Simulation summary

amorphous Ga-Zn oxide (Ga:Zn = 5:1), O atom (neighbours Ga at 1.87 Å (which has 4 O), Ga at 1.88 Å (4 O), Zn at 1.93 Å (4 O); 2.53 Å from the defect) at an O vacancy (charge 0; the missing O was bonded to 2 Ga and 1 Zn; nearest metals Ga at 1.6 Å, Ga at 1.6 Å, Zn at 2.3 Å, Ga at 2.9 Å and Ga at 3.2 Å) by r²SCAN with a full core hole (remark: such values missed their lab check; a learned potential made the glass) => oxygen K-edge absorption threshold shift ΔE relative to the same atom in the absence of the defect 0.13 eV, O K-edge absorption centroid shift relative to the same atom without the defect -0.09 eV
amorphous In-Zn mixed oxide with a molar In-to-Zn ratio of 2:1, O atom (neighbours In at 2.05 Å (which has 4 O), In at 2.16 Å (6 O), In at 2.38 Å (6 O), In at 2.41 Å (6 O); 1.82 Å from the defect) at an O vacancy (charge +2; the missing O was bonded to 3 In; nearest metals In at 2.2 Å, In at 2.4 Å, In at 2.6 Å, In at 3.2 Å and Zn at 3.3 Å) by r²SCAN with half a core hole (remark: such values missed their lab check; a learned potential made the glass) => oxygen K-edge absorption threshold shift ΔE relative to the same atom in the absence of the defect -0.91 eV, O K-edge absorption centroid shift relative to the same atom without the defect -0.28 eV
underdense amorphous InGaZnO4 of density 5.24 g/cm³, O atom (neighbours Ga at 1.86 Å (which has 3 O), In at 2.12 Å (5 O), In at 2.19 Å (5 O); 3.13 Å from the defect) at an O vacancy (charge 0; the missing O was bonded to 1 In, 1 Ga and 2 Zn; nearest metals Ga at 1.5 Å, In at 1.9 Å, Zn at 2.4 Å, Zn at 2.5 Å and Zn at 3.6 Å) by LAK with a full core hole on r²SCAN geometries (remark: such values missed their lab check; a learned potential made the glass) => oxygen K-edge absorption threshold shift ΔE relative to the same atom in the absence of the defect -0.58 eV, O K-edge absorption centroid shift relative to the same atom without the defect -0.08 eV
amorphous In-Zn mixed oxide with a molar In-to-Zn ratio of 1:2, O atom (of a hydroxyl; neighbours Zn at 2.07 Å (which has 4 O), In at 2.16 Å (5 O), In at 2.20 Å (6 O); H at 0.966 Å; 0.97 Å from the defect) at interstitial H (charge +1; as a hydroxyl; nearest metals Zn at 2.5 Å, Zn at 2.6 Å, In at 2.6 Å, In at 2.6 Å and Zn at 2.8 Å) by r²SCAN with a full core hole (remark: such values missed their lab check; a learned potential made the glass) => oxygen K-edge absorption threshold shift ΔE relative to the same atom in the absence of the defect 1.11 eV, O K-edge absorption centroid shift relative to the same atom without the defect 0.94 eV
amorphous In-Ga-Zn oxide (In:Ga:Zn = 2:3:1), O atom (neighbours Ga at 1.81 Å (which has 4 O), In at 2.14 Å (5 O), In at 2.17 Å (4 O); 3.38 Å from the defect) at an O vacancy (charge 0; the missing O was bonded to 3 In; nearest metals In at 1.8 Å, In at 2.0 Å, In at 2.5 Å, Zn at 3.4 Å and Ga at 3.5 Å) by r²SCAN with a full core hole (remark: such values missed their lab check; a learned potential made the glass) => oxygen K-edge absorption threshold shift ΔE relative to the same atom in the absence of the defect -0.35 eV, O K-edge absorption centroid shift relative to the same atom without the defect 0.52 eV
amorphous In-Zn mixed oxide with a molar In-to-Zn ratio of 1:3, O atom (neighbours Zn at 1.99 Å (which has 4 O), Zn at 2.00 Å (4 O), Zn at 2.06 Å (4 O), In at 2.20 Å (4 O); 2.74 Å from the defect) at an O vacancy (charge +2; the missing O was bonded to 1 In and 3 Zn; nearest metals Zn at 2.3 Å, Zn at 2.3 Å, Zn at 2.5 Å, In at 2.5 Å and Zn at 3.1 Å) by LAK with a full core hole on r²SCAN geometries (remark: such values missed their lab check; a learned potential made the glass; includes a lasting rearrangement of the glass) => oxygen K-edge absorption threshold shift ΔE relative to the same atom in the absence of the defect -0.34 eV, O K-edge absorption centroid shift relative to the same atom without the defect 0.07 eV
amorphous In-Ga mixed oxide with a molar In-to-Ga ratio of 1:5, O atom (of a hydroxyl; neighbours Ga at 1.91 Å (which has 4 O), Ga at 1.95 Å (5 O); H at 0.992 Å; 0.99 Å from the defect) at interstitial H (charge +1; as a hydroxyl; nearest metals Ga at 2.3 Å, Ga at 2.5 Å, Ga at 2.6 Å, Ga at 2.7 Å and Ga at 2.9 Å) by r²SCAN with half a core hole (remark: such values missed their lab check; a learned potential made the glass) => oxygen K-edge absorption threshold shift ΔE relative to the same atom in the absence of the defect 1.65 eV, O K-edge absorption centroid shift relative to the same atom without the defect 1.11 eV
amorphous phase of In-Ga-Zn-O with 10:1:1 cation stoichiometry, O atom (neighbours In at 2.01 Å (which has 5 O), In at 2.08 Å (6 O); 3.85 Å from the defect) at an O vacancy (charge +2; the missing O was bonded to 2 In and 1 Ga; nearest metals Ga at 1.3 Å, In at 2.4 Å, In at 2.5 Å, Zn at 2.9 Å and In at 3.3 Å) by r²SCAN with a full core hole (remark: such values missed their lab check; a learned potential made the glass; includes a lasting rearrangement of the glass) => oxygen K-edge absorption threshold shift ΔE relative to the same atom in the absence of the defect -1.14 eV, O K-edge absorption centroid shift relative to the same atom without the defect -0.21 eV
amorphous Ga-Zn mixed oxide with a molar Ga-to-Zn ratio of 1:2, O atom (neighbours Ga at 1.87 Å (which has 4 O), Zn at 1.97 Å (4 O), Zn at 2.03 Å (4 O), Zn at 2.43 Å (5 O); 2.29 Å from the defect) at an O vacancy (charge +2; the missing O was bonded to 1 Ga and 2 Zn; nearest metals Zn at 2.0 Å, Ga at 2.0 Å, Zn at 2.2 Å, Ga at 3.2 Å and Zn at 3.2 Å) by r²SCAN with a full core hole (remark: such values missed their lab check; a learned potential made the glass; includes a lasting rearrangement of the glass) => oxygen K-edge absorption threshold shift ΔE relative to the same atom in the absence of the defect 0.07 eV, O K-edge absorption centroid shift relative to the same atom without the defect -0.74 eV
amorphous In-Ga mixed oxide with a molar In-to-Ga ratio of 3:1, O atom (neighbours Ga at 1.87 Å (which has 4 O), Ga at 1.92 Å (4 O), In at 2.33 Å (6 O), In at 2.34 Å (5 O); 2.58 Å from the defect) at an O vacancy (charge +2; the missing O was bonded to 2 In and 2 Ga; nearest metals Ga at 2.2 Å, Ga at 2.3 Å, In at 2.3 Å, In at 2.4 Å and Ga at 3.6 Å) by r²SCAN with a full core hole (remark: such values missed their lab check; a learned potential made the glass) => oxygen K-edge absorption threshold shift ΔE relative to the same atom in the absence of the defect -0.25 eV, O K-edge absorption centroid shift relative to the same atom without the defect -0.22 eV
amorphous phase of In-Ga-Zn-O with 1:1:2 cation stoichiometry, O atom (of a hydroxyl; neighbours Zn at 2.08 Å (which has 4 O), Zn at 2.11 Å (4 O), In at 2.13 Å (5 O); H at 0.988 Å; 0.99 Å from the defect) at interstitial H (charge +1; as a hydroxyl; nearest metals Zn at 2.4 Å, Zn at 2.6 Å, Ga at 2.6 Å, In at 2.8 Å and Ga at 2.8 Å) by r²SCAN with half a core hole (remark: such values missed their lab check; a learned potential made the glass) => oxygen K-edge absorption threshold shift ΔE relative to the same atom in the absence of the defect 2.28 eV, O K-edge absorption centroid shift relative to the same atom without the defect 1.41 eV
amorphous Ga-Zn mixed oxide with a molar Ga-to-Zn ratio of 1:5, O atom (of a hydroxyl; neighbours Zn at 2.01 Å (which has 4 O), Zn at 2.05 Å (4 O), Zn at 2.16 Å (4 O); H at 1.002 Å; 1.0 Å from the defect) at interstitial H (charge +1; as a hydroxyl; nearest metals Zn at 2.3 Å, Zn at 2.3 Å, Zn at 2.4 Å, Zn at 2.6 Å and Zn at 2.9 Å) by r²SCAN with a full core hole (remark: such values missed their lab check; a learned potential made the glass) => oxygen K-edge absorption threshold shift ΔE relative to the same atom in the absence of the defect 1.61 eV, O K-edge absorption centroid shift relative to the same atom without the defect 1.05 eV
amorphous Ga-Zn mixed oxide with a molar Ga-to-Zn ratio of 1:1, O atom (of a hydroxyl; neighbours Ga at 1.89 Å (which has 4 O), Ga at 1.92 Å (4 O); H at 0.982 Å; 0.98 Å from the defect) at interstitial H (charge +1; as a hydroxyl; nearest metals Ga at 2.4 Å, Ga at 2.5 Å, Ga at 2.6 Å, Zn at 2.9 Å and Zn at 3.1 Å) by r²SCAN with half a core hole (remark: such values missed their lab check; a learned potential made the glass; includes a lasting rearrangement of the glass) => oxygen K-edge absorption threshold shift ΔE relative to the same atom in the absence of the defect 1.51 eV, O K-edge absorption centroid shift relative to the same atom without the defect 1.23 eV
amorphous phase of In-Ga-Zn-O with 1:3:2 cation stoichiometry, O atom (neighbours Ga at 1.92 Å (which has 4 O), Ga at 1.97 Å (4 O), In at 2.18 Å (5 O); 2.51 Å from the defect) at an O vacancy (charge +2; the missing O was bonded to 1 In and 2 Ga; nearest metals Ga at 2.3 Å, In at 2.3 Å, Ga at 2.8 Å, Ga at 3.2 Å and Ga at 3.2 Å) by LAK with a full core hole on r²SCAN geometries (remark: such values missed their lab check; a learned potential made the glass) => oxygen K-edge absorption threshold shift ΔE relative to the same atom in the absence of the defect -0.51 eV, O K-edge absorption centroid shift relative to the same atom without the defect -0.13 eV
amorphous In-Ga mixed oxide with a molar In-to-Ga ratio of 1:1, O atom (neighbours Ga at 1.92 Å (which has 6 O), In at 2.03 Å (4 O), In at 2.20 Å (6 O); 3.03 Å from the defect) at an O vacancy (charge 0; the missing O was bonded to 1 In and 2 Ga; nearest metals In at 1.3 Å, Ga at 1.6 Å, In at 3.5 Å, Ga at 3.5 Å and Ga at 3.5 Å) by r²SCAN with half a core hole (remark: such values missed their lab check; a learned potential made the glass; includes a lasting rearrangement of the glass) => oxygen K-edge absorption threshold shift ΔE relative to the same atom in the absence of the defect -1.07 eV, O K-edge absorption centroid shift relative to the same atom without the defect -0.03 eV
non-crystalline Ga2O3, O atom (of a hydroxyl; neighbours Ga at 1.88 Å (which has 4 O), Ga at 1.94 Å (5 O); H at 0.976 Å; 0.98 Å from the defect) at interstitial H (charge +1; as a hydroxyl; nearest metals Ga at 2.5 Å, Ga at 2.5 Å, Ga at 2.8 Å, Ga at 2.9 Å and Ga at 3.2 Å) by r²SCAN with a full core hole (remark: such values missed their lab check; a learned potential made the glass; includes a lasting rearrangement of the glass) => oxygen K-edge absorption threshold shift ΔE relative to the same atom in the absence of the defect 1.17 eV, O K-edge absorption centroid shift relative to the same atom without the defect 0.86 eV
amorphous In-Ga mixed oxide with a molar In-to-Ga ratio of 2:1, O atom (of a hydroxyl; neighbours Ga at 1.91 Å (which has 5 O), Ga at 2.08 Å (5 O), In at 2.52 Å (6 O); H at 0.978 Å; 0.98 Å from the defect) at interstitial H (charge +1; as a hydroxyl; nearest metals Ga at 2.4 Å, In at 2.4 Å, Ga at 2.6 Å, Ga at 2.6 Å and In at 2.8 Å) by LAK with a full core hole on r²SCAN geometries (remark: such values missed their lab check; a learned potential made the glass; includes a lasting rearrangement of the glass) => oxygen K-edge absorption threshold shift ΔE relative to the same atom in the absence of the defect 1.81 eV, O K-edge absorption centroid shift relative to the same atom without the defect 1.04 eV
amorphous phase of In-Ga-Zn-O with 2:1:3 cation stoichiometry, O atom (neighbours Zn at 1.83 Å (which has 3 O), Zn at 1.96 Å (4 O), Zn at 2.02 Å (4 O), In at 2.40 Å (6 O); 2.82 Å from the defect) at an O vacancy (charge +2; the missing O was bonded to 1 Ga and 3 Zn; nearest metals Zn at 2.2 Å, Ga at 2.2 Å, Zn at 2.2 Å, Zn at 2.6 Å and Ga at 3.2 Å) by r²SCAN with half a core hole (remark: such values missed their lab check; a learned potential made the glass; includes a lasting rearrangement of the glass) => oxygen K-edge absorption threshold shift ΔE relative to the same atom in the absence of the defect 0.02 eV, O K-edge absorption centroid shift relative to the same atom without the defect -0.05 eV
amorphous phase of In-Ga-Zn-O with 3:1:1 cation stoichiometry, O atom (of a hydroxyl; neighbours Zn at 1.98 Å (which has 4 O), In at 2.10 Å (5 O); H at 0.973 Å; 0.97 Å from the defect) at interstitial H (charge +1; as a hydroxyl; nearest metals Zn at 2.4 Å, In at 2.6 Å, In at 2.7 Å, In at 2.8 Å and In at 3.4 Å) by r²SCAN with a full core hole (remark: such values missed their lab check; a learned potential made the glass) => oxygen K-edge absorption threshold shift ΔE relative to the same atom in the absence of the defect 2.22 eV, O K-edge absorption centroid shift relative to the same atom without the defect 0.84 eV
amorphous phase of In-Ga-Zn-O with 1:2:1 cation stoichiometry, O atom (neighbours Ga at 1.85 Å (which has 4 O), Zn at 1.92 Å (4 O), In at 2.06 Å (4 O); 3.03 Å from the defect) at an O vacancy (charge 0; the missing O was bonded to 1 In, 1 Ga and 1 Zn; nearest metals Ga at 1.7 Å, Zn at 1.7 Å, In at 2.9 Å, Ga at 3.1 Å and Ga at 3.2 Å) by r²SCAN with half a core hole (remark: such values missed their lab check; a learned potential made the glass; includes a lasting rearrangement of the glass) => oxygen K-edge absorption threshold shift ΔE relative to the same atom in the absence of the defect -0.32 eV, O K-edge absorption centroid shift relative to the same atom without the defect -0.09 eV
amorphous Ga-Zn mixed oxide with a molar Ga-to-Zn ratio of 2:1, O atom (neighbours Ga at 1.83 Å (which has 4 O), Ga at 1.88 Å (4 O), Zn at 2.06 Å (4 O); 2.06 Å from the defect) at an O vacancy (charge +2; the missing O was bonded to 3 Ga; nearest metals Ga at 2.1 Å, Ga at 2.1 Å, Ga at 2.6 Å, Ga at 2.8 Å and Zn at 2.9 Å) by r²SCAN with a full core hole (remark: such values missed their lab check; a learned potential made the glass) => oxygen K-edge absorption threshold shift ΔE relative to the same atom in the absence of the defect -0.25 eV, O K-edge absorption centroid shift relative to the same atom without the defect -0.36 eV
amorphous In-Ga mixed oxide with a molar In-to-Ga ratio of 1:2, O atom (neighbours Ga at 1.86 Å (which has 4 O), Ga at 1.89 Å (5 O), In at 2.10 Å (5 O); 2.72 Å from the defect) at an O vacancy (charge 0; the missing O was bonded to 2 Ga; nearest metals Ga at 1.6 Å, Ga at 1.7 Å, Ga at 2.6 Å, In at 3.3 Å and In at 3.5 Å) by r²SCAN with half a core hole (remark: such values missed their lab check; a learned potential made the glass) => oxygen K-edge absorption threshold shift ΔE relative to the same atom in the absence of the defect -0.11 eV, O K-edge absorption centroid shift relative to the same atom without the defect 0.22 eV
amorphous phase of In-Ga-Zn-O with 1:4:1 cation stoichiometry, O atom (neighbours Ga at 1.80 Å (which has 3 O), Ga at 1.95 Å (5 O), Zn at 1.95 Å (4 O); 2.7 Å from the defect) at an O vacancy (charge +2; the missing O was bonded to 1 In, 1 Ga and 1 Zn; nearest metals Ga at 2.4 Å, Zn at 2.6 Å, In at 2.6 Å, Ga at 2.8 Å and Ga at 2.9 Å) by r²SCAN with a full core hole (remark: such values missed their lab check; a learned potential made the glass) => oxygen K-edge absorption threshold shift ΔE relative to the same atom in the absence of the defect -1.35 eV, O K-edge absorption centroid shift relative to the same atom without the defect -0.15 eV
amorphous phase of In-Ga-Zn-O with 4:2:3 cation stoichiometry, O atom (neighbours Zn at 2.01 Å (which has 5 O), In at 2.11 Å (5 O), In at 2.12 Å (5 O), Ga at 2.15 Å (5 O); 2.77 Å from the defect) at an O vacancy (charge +2; the missing O was bonded to 2 In and 1 Ga; nearest metals In at 2.3 Å, In at 2.3 Å, Ga at 2.4 Å, Zn at 2.6 Å and Zn at 3.4 Å) by LAK with a full core hole on r²SCAN geometries (remark: such values missed their lab check; a learned potential made the glass) => oxygen K-edge absorption threshold shift ΔE relative to the same atom in the absence of the defect 0.05 eV, O K-edge absorption centroid shift relative to the same atom without the defect 0.13 eV
amorphous phase of In-Ga-Zn-O with 4:1:1 cation stoichiometry, O atom (of a hydroxyl; neighbours Ga at 1.93 Å (which has 5 O), In at 2.25 Å (6 O); H at 0.971 Å; 0.97 Å from the defect) at interstitial H (charge +1; as a hydroxyl; nearest metals Ga at 2.3 Å, Ga at 2.6 Å, In at 2.7 Å, Zn at 3.2 Å and In at 3.2 Å) by LAK with a full core hole on r²SCAN geometries (remark: such values missed their lab check; a learned potential made the glass) => oxygen K-edge absorption threshold shift ΔE relative to the same atom in the absence of the defect 1.58 eV, O K-edge absorption centroid shift relative to the same atom without the defect 1.19 eV
amorphous phase of In-Ga-Zn-O with 3:1:2 cation stoichiometry, O atom (neighbours Ga at 1.93 Å (which has 4 O), Zn at 1.98 Å (4 O), In at 2.27 Å (5 O), In at 2.31 Å (6 O); 2.77 Å from the defect) at an O vacancy (charge +2; the missing O was bonded to 2 In, 1 Ga and 1 Zn; nearest metals In at 1.9 Å, Ga at 2.0 Å, In at 2.6 Å, In at 2.9 Å and Zn at 3.2 Å) by LAK with a full core hole on r²SCAN geometries (remark: such values missed their lab check; a learned potential made the glass; includes a lasting rearrangement of the glass) => oxygen K-edge absorption threshold shift ΔE relative to the same atom in the absence of the defect -0.01 eV, O K-edge absorption centroid shift relative to the same atom without the defect -0.06 eV
amorphous In-Zn oxide (In:Zn = 5:1), O atom (neighbours In at 2.10 Å (which has 5 O), In at 2.11 Å (5 O), In at 2.14 Å (5 O); 1.68 Å from the defect) at an O vacancy (charge +2; the missing O was bonded to 3 In and 1 Zn; nearest metals In at 2.2 Å, In at 2.3 Å, Zn at 2.7 Å, In at 2.7 Å and In at 3.4 Å) by r²SCAN with a full core hole (remark: such values missed their lab check; a learned potential made the glass) => oxygen K-edge absorption threshold shift ΔE relative to the same atom in the absence of the defect 0.17 eV, O K-edge absorption centroid shift relative to the same atom without the defect 0.04 eV